Q: What does DFT-r2SCAN give for Ni substituting for B in BaBOF3 (P21/c) (1 in 8) (remark: doubtful: the cell isn't fully relaxed)?
A: The net spin moment of the cell is 3 μB and the largest spin moment on one atom is 1.962 μB.

Task: estimate the DFT-PBEsol result for a neutral In vacancy (site 4 of 6) in AlAs2In6Sb5 (Cm) (42-atom cell) (remark: doubtful: the moment doesn't fit the electron count, so bands are partly filled on this k-mesh).
Answer: net spin moment of the cell 0.574 μB and largest spin moment on one atom 0.075 μB

Q: What does WC give for Rh on the Ta site in wolframite-type GaO4Ta (1 in 4)?
A: The net spin moment of the cell is 2 μB and the largest spin moment on one atom is 0.933 μB.

Task: estimate the DFT-PBEsol result for Na on the Zn site in chalcopyrite-type P2SiZn (1 in 8).
Answer: net spin moment of the cell 0.997 μB and largest spin moment on one atom 0.091 μB

Task: estimate the DFT (LDA) result for Pd on the Ge site in orthorhombic GeMgN2 (1 in 8).
Answer: net spin moment of the cell 2 μB and largest spin moment on one atom 0.740 μB

Q: What does BEEF-vdW give for Co on the Zr site in BaO3Zr (I4/mcm) (1 in 6)?
A: The net spin moment of the cell is 1.002 μB and the largest spin moment on one atom is 0.736 μB.

Task: estimate the DFT-PBEsol result for P on the S site in Hg3SSeTe (Imm2) (1 in 5) (remark: doubtful).
Answer: net spin moment of the cell 0.406 μB and largest spin moment on one atom 0.059 μB

Q: What does DFT (LDA) give for F on the O site in ClOY (R-3m) (1 in 8)?
A: The net spin moment of the cell is 1 μB and the largest spin moment on one atom is 0.204 μB.

Q: What does DFT (LDA) give for a neutral native Al interstitial in Al4CaO8Sr (Imm2) (42-atom cell)?
A: The net spin moment of the cell is 1 μB and the largest spin moment on one atom is 0.431 μB.

Q: What does LAK give for As substituting for Si in Mg2SiO4 (P-3m1) (1 in 6)?
A: The net spin moment of the cell is 1 μB and the largest spin moment on one atom is 0.290 μB.

Task: estimate the r²SCAN+rVV10 result for a neutral native As interstitial in AgAsNi2O6 (R3) (40-atom cell).
Answer: net spin moment of the cell 13 μB and largest spin moment on one atom 1.634 μB

Q: What does DFT-PBEsol give for Rh on the Cu site in Cu2MgS4Si (Pmn21) (1 in 8)?
A: The net spin moment of the cell is 2 μB and the largest spin moment on one atom is 0.938 μB.

Q: What does DFT-r2SCAN give for a neutral Sn vacancy in N4SiSnZn2 (I-4) (40-atom cell)?
A: The net spin moment of the cell is 4 μB and the largest spin moment on one atom is 0.605 μB.

Task: estimate the DFT-PBEsol result for a neutral Al vacancy (site 1 of 2) in Al4Ga3P7 (R3) (28-atom cell) (remark: doubtful: the moment doesn't fit the electron count, so bands are partly filled on this k-mesh).
Answer: net spin moment of the cell 1.222 μB and largest spin moment on one atom 0.248 μB

Task: estimate the LDA+U result for Hf on the Mg site in ilmenite-type MgO3Ti (1 in 8).
Answer: net spin moment of the cell 2 μB and largest spin moment on one atom 0.304 μB

Q: What does MS-PBEl give for Re on the Sr site (6-fold site) in O5SiSr3 (P4/ncc) (1 in 12)?
A: The net spin moment of the cell is 5 μB and the largest spin moment on one atom is 3.686 μB.